Calculations on an inhibitor layer of (dimethylamino)trimethylsilane (bound by SiMe3(NMe2) → SiMe3(NMe2)*) on a-Al₂O₃ (F coverage: 7.2 nm⁻²) (1.11 nm² cell) with HSE06-D3(BJ)//r2SCAN+rVV10 (remark: r2SCAN+rVV10 missed its lab check on layers' densities and losses; one more molecule would fit; one patch of a glass that a learned potential made; the slab has a lower form) yield an incremental reaction energy per molecule from 0 to 0.9 molecules per nm² of -1.92 eV and an incremental reaction energy per molecule from 0.9 to 1.8 molecules per nm² of -0.67 eV.
With ωB97M-V//r2SCAN+rVV10, we obtain for an inhibitor layer of 1-hexene (bound by BuCHCH2 + H* → C6H13*) on amorphous SiO₂ film surface with an areal OH density of 4.1/nm² (1.45 nm² cell) (remark: r2SCAN+rVV10 missed its lab check on layers' densities and losses; one patch of a glass that a learned potential made; the slab has a lower form; this layer may not form) an incremental reaction energy per molecule from 0 to 0.7 molecules per nm² of -1.30 eV, an incremental reaction energy per molecule from 0.7 to 1.4 molecules per nm² of -1.11 eV, an incremental reaction energy per molecule from 1.4 to 2.1 molecules per nm² of -1.18 eV, an incremental reaction energy per molecule from 2.1 to 2.8 molecules per nm² of -1.07 eV, an incremental reaction energy per molecule from 2.8 to 3.4 molecules per nm² of -0.94 eV and an incremental reaction energy per molecule from 3.4 to 4.1 molecules per nm² of -0.15 eV.
Calculations on an inhibitor layer of phenylphosphonic acid (bound by PhPO3H2 → PC6H6O3* + ½ H2) on pristine Ru(0001) (1.57 nm² cell) with optB88-vdW//r2SCAN+rVV10 (remark: r2SCAN+rVV10 missed its lab check on layers' densities and losses) yield an incremental reaction energy per molecule from 0 to 0.6 molecules per nm² of -3.72 eV, an incremental reaction energy per molecule from 0.6 to 1.3 molecules per nm² of -3.63 eV, an incremental reaction energy per molecule from 1.3 to 1.9 molecules per nm² of -3.62 eV and an incremental reaction energy per molecule from 1.9 to 2.5 molecules per nm² of -1.16 eV.
With ωB97M-V//r2SCAN+rVV10, we obtain for an inhibitor layer of ethanol (bound by EtOH + OH* → C2H5O* + H2O) on amorphous HfO₂ film surface with an areal OH density of 6.7/nm² (1.19 nm² cell) (remark: r2SCAN+rVV10 missed its lab check on layers' densities and losses; one patch of a glass that a learned potential made) an incremental reaction energy per molecule from 0 to 0.8 molecules per nm² of -0.15 eV, an incremental reaction energy per molecule from 0.8 to 1.7 molecules per nm² of -0.25 eV, an incremental reaction energy per molecule from 1.7 to 2.5 molecules per nm² of -0.17 eV, an incremental reaction energy per molecule from 2.5 to 3.3 molecules per nm² of -0.19 eV, an incremental reaction energy per molecule from 3.3 to 4.2 molecules per nm² of -0.14 eV and an incremental reaction energy per molecule from 4.2 to 5 molecules per nm² of -0.17 eV.
With optB88-vdW//r2SCAN+rVV10, we obtain for an inhibitor layer of isopropanol (bound by iPrOH → C3H7O* + H*, opening a bond of the surface) on amorphous Si3N4 with 4.3 NH2 and 4.3 NH per nm² (1.16 nm² cell) (remark: r2SCAN+rVV10 missed its lab check on layers' densities and losses; one more molecule would fit; one patch of a glass that a learned potential made; sensitive to the site; the slab has a lower form; this layer may not form) an incremental reaction energy per molecule from 0.9 to 1.7 molecules per nm² of -1.58 eV and an incremental reaction energy per molecule from 1.7 to 2.6 molecules per nm² of -0.88 eV.
With BEEF-vdW on rev-vdW-DF2 geometries, we obtain for an ordered monolayer of the thiol C8H18S (R-SH → RS* + ½ H2, R = octyl) on bare Au(111) (remark: not checked against measurements; without the metal adatoms that real thiolates bind; without the herringbone reconstruction; a small difference, which magnifies errors) a ΔE per added molecule (3.92 → 4.58 molecules/nm², ΔE < 0 favorable) of -0.6 eV and a ΔE per added molecule (4.58 → 5.49 molecules/nm², ΔE < 0 favorable) of 1.4 eV.
Calculations on an inhibitor layer of pentanenitrile (bound by BuCN → C5H8N* + ½ H2) on pristine Cu(111) (1.48 nm² cell) with optB88-vdW//r2SCAN+rVV10 (remark: r2SCAN+rVV10 missed its lab check on layers' densities and losses; this layer may not form) yield an incremental reaction energy per molecule from 4 to 4.7 molecules per nm² of 0.15 eV and an incremental reaction energy per molecule from 4.7 to 5.4 molecules per nm² of 0.08 eV.
With BEEF-vdW on rev-vdW-DF2 geometries, we obtain for an ordered monolayer of the alcohol C12H26O (R-OH → RO* + H*, R = dodecyl, H* on a surface anion) on bare m-WO₃(001) surface (remark: not checked against measurements; a small difference, which magnifies errors; at one density or more, protons moved, so the layer isn't quite the equation's product) a ΔE per added molecule (1.84 → 3.69 molecules/nm², ΔE < 0 favorable) of -1.7 eV.
With r2SCAN+rVV10, we obtain for an inhibitor layer of butylsilane (bound by SiH3(nBu) → SiC4H11* + ½ H2) on bare TiN(100) (1.78 nm² cell) (remark: this method missed its lab check on layers' densities and losses; its electronic state is in doubt; the full layer is unfavourable at 200 °C and 100 Pa) an incremental reaction energy per molecule from 5 to 5.6 molecules per nm² of -0.42 eV and an incremental reaction energy per molecule from 5.6 to 6.2 molecules per nm² of 3.31 eV.
Calculations on an ordered monolayer of the thiol C4H10S (R-SH → RS* + ½ H2, R = butyl) on clean tantalum (110) surface with rev-vdW-DF2 (remark: not checked against measurements; a small difference, which magnifies errors) yield a ΔE per added molecule (3.72 → 4.35 molecules/nm², ΔE < 0 favorable) of -2.7 eV and a ΔE per added molecule (4.35 → 5.21 molecules/nm², ΔE < 0 favorable) of -2.0 eV.
Calculations on an ordered monolayer of the thiol C4H10S (R-SH → RS* + ½ H2, R = butyl) on bare Pt(111) with optB88-vdW on rev-vdW-DF2 geometries (remark: not checked against measurements; a small difference, which magnifies errors) yield a ΔE per added molecule (3.75 → 4.28 molecules/nm², ΔE < 0 favorable) of -1.4 eV and a ΔE per added molecule (4.28 → 5.00 molecules/nm², ΔE < 0 favorable) of -1.5 eV.
With RPBE//r2SCAN+rVV10, we obtain for an inhibitor layer of diethyl disulfide (bound by Et2S2 → 2 C2H5S*) on pristine W(110) (1.48 nm² cell) (remark: r2SCAN+rVV10 missed its lab check on layers' densities and losses) an incremental reaction energy per molecule from 0 to 0.7 molecules per nm² of -3.64 eV, an incremental reaction energy per molecule from 0.7 to 1.3 molecules per nm² of -3.36 eV, an incremental reaction energy per molecule from 1.3 to 2 molecules per nm² of -2.88 eV, an incremental reaction energy per molecule from 2 to 2.7 molecules per nm² of -1.37 eV and an incremental reaction energy per molecule from 2.7 to 3.4 molecules per nm² of 0.34 eV.
Calculations on an ordered monolayer of the thiol C4H10S (R-SH → RS* + ½ H2, R = butyl) on clean rhodium (111) surface with r2SCAN+rVV10 on rev-vdW-DF2 geometries (remark: not checked against measurements; a small difference, which magnifies errors) yield a ΔE per added molecule (4.02 → 4.60 molecules/nm², ΔE < 0 favorable) of -1.9 eV and a ΔE per added molecule (4.60 → 5.36 molecules/nm², ΔE < 0 favorable) of -1.5 eV.
With RPBE//r2SCAN+rVV10, we obtain for an inhibitor layer of HCOOH (bound by HCOOH → CHO2* + ½ H2) on pristine Mo(110) (1.54 nm² cell) (remark: r2SCAN+rVV10 missed its lab check on layers' densities and losses; its electronic state is in doubt; the full layer is bonded otherwise than a lone molecule) an incremental reaction energy per molecule from 7.2 to 7.8 molecules per nm² of 1.09 eV.
With RPBE//r2SCAN+rVV10, we obtain for an inhibitor layer of (dimethylamino)trimethylsilane (bound by SiMe3(NMe2) → SiC5H14N* + H*) on clean (111) face of CoSi₂ exposing a Si-Co-Si triple layer (1.10 nm² cell) (remark: r2SCAN+rVV10 missed its lab check on layers' densities and losses) an incremental reaction energy per molecule from 0 to 0.9 molecules per nm² of 0.20 eV, an incremental reaction energy per molecule from 0.9 to 1.8 molecules per nm² of 0.81 eV, an incremental reaction energy per molecule from 1.8 to 2.7 molecules per nm² of 1.40 eV and an incremental reaction energy per molecule from 2.7 to 3.6 molecules per nm² of 3.96 eV.
With r2SCAN+rVV10 on rev-vdW-DF2 geometries, we obtain for an ordered monolayer of the sulfonic acid C8H18O3S (R-SO3H → RSO3* + ½ H2, R = octyl) on clean cobalt (0001) surface (remark: not checked against measurements; a small difference, which magnifies errors) a ΔE per added molecule (3.17 → 3.81 molecules/nm², ΔE < 0 favorable) of -2.3 eV and a ΔE per added molecule (3.81 → 4.76 molecules/nm², ΔE < 0 favorable) of -2.2 eV.